Simulation summary

formula  symmetry  theory  CBM effective mass [m0]
trigonal MgCdZn4S6  P3m1  r²SCAN  0.21